First-principles data

Compound & Space group & Case & Method & Remark & Result \\
\hline
rhombohedral Zn16Ge15SiO48 & R3, rhombohedral & - & r2SCANh & - & formation energy -1.82 eV/atom \\
NaPd3B & Pm-3m & (100) surface & r²SCAN & on the NaPd side of (100), nearest to Pd & barrier to splitting adsorbed H2S in r2SCAN 0.15 eV; transition-state energy for splitting H2S in r2SCAN -0.492 eV \\
ZnSc2O4 spinel & - & - & HSE & - & calculated least direct gap 4.88 eV \\
monoclinic CdCo7B16O32 & C2, monoclinic & - & r2SCAN+U & - & volume 8.1 Å³/atom \\
rhombohedral AuScS2 & R-3m, rhombohedral & - & r2SCANh & - & magnetic moment 0.00 μB/atom \\
rhombohedral Ti3TaC2N2 & R-3m, rhombohedral & - & r²SCAN & - & bulk modulus 295 GPa \\
orthorhombic ThMnSi2 & Cmcm, orthorhombic & - & r²SCAN & - & formation energy -0.63 eV/atom \\
PbLa2Te4 & I-42d & - & r2SCAN+rVV10 & - & density 7.21 g/cm³; energy above competing phases 31 meV/atom; cohesive energy 4.54 eV/atom \\
orthorhombic Cs2AgNbTe4(011) slab & Fddd, orthorhombic & - & r2SCAN+rVV10 & - & surface energy 0.20 J/m2 \\
A15 Zr3Au(310) slab & - & - & r²SCAN & - & work function 3.61 eV \\
monoclinic Cd2Sn2As3P & C2, monoclinic & - & r²SCAN & - & density 5.40 g/cm³; energy above competing phases 2 meV/atom; cohesive energy 2.78 eV/atom \\
triclinic La17Sn6ReO36(001) slab & P1, triclinic & - & r²SCAN & - & surface energy 0.59 J/m2 \\
monoclinic Pb11CdSn4Te16 & Cm, monoclinic & no spin & HSEsol & - & calculated band gap 0.06 eV \\
tetragonal Y8NbV7O32 & I-4, tetragonal & - & B3LYP & - & formation energy -3.32 eV/atom \\
orthorhombic AgMg2AlS4(010) slab & Pmn21, orthorhombic & - & r2SCAN+rVV10 & - & surface energy 0.68 J/m2 \\
monoclinic Pd8SbAs2 & C2/m, monoclinic & - & r²SCAN & - & formation energy -0.39 eV/atom \\
monoclinic Ba6Pt3Au(20-1) slab & P21/m, monoclinic & - & r²SCAN & - & adsorption energy of whole N2 in r2SCAN -0.29 eV \\
CuCd2GaS4 & Pmn21 & - & r²SCAN & - & bulk modulus 69 GPa \\
cubic Mo4Co2C(111) slab & Fd-3m, cubic & - & r²SCAN & - & surface energy 2.61 J/m2 \\
monoclinic BaNdInO4 & P21/c, monoclinic & - & DD-r2SCANH & 4f levels left out & excess of the least direct gap over the band gap by DD-r2SCANH 0.07 eV \\
tetragonal Cu15Mg8Ge8TaTe32 & I-4, tetragonal & - & r2SCAN+rVV10 & the magnetic order is undecided & magnetic moment 0.00 μB/atom \\
orthorhombic Co2RuSn2 & Pmma, orthorhombic & - & r²SCAN & - & volume 15.8 Å³/atom \\
β-LuAlB4(221) slab & - & - & r2SCAN+rVV10 & - & surface energy 2.22 J/m2 \\
tetragonal CaNd2Te4 & I-42d, tetragonal & - & HSE & 4f levels left out & calculated band gap 1.70 eV \\
orthorhombic KAgTe & Pnma, orthorhombic & - & r2SCAN+rVV10 & - & bulk modulus 35 GPa \\
cubic Ca6TiO8(100) slab & Fm-3m, cubic & - & r²SCAN & from the mean of two faces 0.4 eV apart & semilocal electron affinity 0.87 eV; semilocal ionisation energy 4.90 eV \\
Mg2MnWO6 & R3 & - & a search for hops corrected in HSE06 (with a learned potential, which alone relaxed some or all structures) & - & migration barrier for O by vacancies along the easiest path, by HSE06 1.88 eV \\
La3SbSe6 & Cmc21 & - & an optimally tuned hybrid with spin-orbit coupling & - & calculated band gap 1.93 eV \\
orthorhombic Sc2Ni3Ge5 & Cmc21, orthorhombic & - & r²SCAN & - & volume 15.1 Å³/atom \\
cubic pyrochlore Ca2Ta2O7 & - & - & G₀W₀@r2SCAN & - & calculated band gap by G0W0 4.62 eV \\
MgAg2In & Fm-3m & - & r²SCAN & - & formation energy -0.16 eV/atom \\
monoclinic Ba3Ga2O6 & P21/c, monoclinic & - & r²SCAN & - & bulk modulus 61 GPa \\